compound  system  method  remark  result
Si on Hf's site near the interface of Hf0.5Zr0.5O2/SiO2 on Si(001)  0.8 Å into the amorphous SiO2 from interface 2, the first interface of SiO2 with Hf0.5Zr0.5O2, at a site bonded to 5 O  TASK  one site in one model; one charge is only metastable; includes a wider rearrangement of the stack; not converged with the cell's size; the same calculation in HSE06 missed its lab check  ε(0/-1) − E_VBM, Si 2.96 eV; ε(0/-2) − E_VBM, Si 1.95 eV
amorphous ternary oxide containing indium and gallium in a mole ratio of 1 to 2  O atom (bonded to 3 Ga at 1.82 to 2.02 Å), melt-quench model no. 3, without defects  HSE06 on r²SCAN geometries  such values missed their lab check; a learned potential made the glass  ¹⁷O quadrupolar coupling constant C_Q 5.01 MHz
GeH4 adsorbed at the bare (110) facet of In0.5Ga0.5As  molecular adsorption, coverage 0.69 nm⁻²  HSE06-D3//r²SCAN+rVV10  the same calculation in r2SCAN+rVV10 missed its lab check; the alloy is an ordered stand-in  adsorption energy E_ads (negative = exothermic) -0.46 eV
reaction AlH3(N(CH3)3)* → AlH3* + N(CH3)3* on Al-terminated RuAl(100) precovered with 2.5 (EtCp) per nm²  simulation cell of 1.61 nm² in the surface plane  optB88-vdW//rev-vdW-DF2  the same calculation in rev-vdW-DF2 missed its lab check on clean surfaces' barriers; the barrier may be too high, as the path starts above the reactants' lowest state; the layer rearranges into a higher form than its reference, and a lower one may exist; the search may have missed a lower arrangement of the layer; only an estimate, as no saddle converged; the clean surface's cell may differ in width  ΔΔE_TS (covered − clean, each vs. gas phase) 0.43 eV
Sn_B-doped cubic BN (F-43m) at 6.25% B-site occupancy (5.3×10^21 cm^-3)  neutral dopants arranged periodically, cell fixed to the undoped r2SCAN cell  DFT-r2SCAN  the same calculation in HSE06 missed its lab check  SOC-induced change in the optical effective mass (undoped host, rigid-band approximation, same electron concentration) 0.0 %
Ga–N bond cleavage in Ga(NH2)2(NH3)-NHGa(NH2)2(NH3) (a cluster model of GaN) by F⁻ in aqueous solution  microsolvated by 3 extra waters, 1 mol/L etchant, metal binds the entering ligand first  LC-ωPBE-D3(BJ)/SMD//B3LYP-D4  this method missed its lab check; the change with temperature is unreliable; the metal has fewer neighbors than in many solids, so may react far more easily than its film; the metal may hold too few waters; ωB97M-V's barriers on metals are below measured ones; forms with a further bridge, which can be much lower, were left out  log10 k (Eyring, per bond, k in s⁻¹, 80 °C, 1 M etchant) 3.9
H-occupied O vacancy in amorphous In-Sc oxide with In:Sc = 5:1  5 potential electron traps sampled, Fermi level at the conduction band bottom  HISS  a learned potential made the glass; not checked against measurements  fraction of sites with stable charge state +1 80 %; fraction of sites with stable charge state -1 20 %
surface reaction Ir(CO)* ⟶ Ir* + CO* over mixed Al–Ir-terminated IrAl (110) bearing 6.8 Al(CH3) per nm² of precoverage  simulation cell of 1.02 nm² in the surface plane  rev-vdW-DF2  the barrier may be too high, as the path starts above the reactants' lowest state  d(Ir–C) at the transition state for the bond being cleaved 2.54 Å; ν_imag of the transition state (magnitude, slab frozen) 74 1/cm; q_Bader(ads) at the TS -3.11 e; zero-point vibrational energy correction to the forward reaction barrier -0.04 eV